DFT results

| Compound | Symmetry | Theory | Excess enthalpy over a mechanical mixture of R3m AlGaSSe₂ and R3m AlGaTeSe₂ [meV atom⁻¹] |
|---|---|---|---|
| Al₂Ga₂TeSSe₄ | Pm, No. 6 | LDA | 12.59 |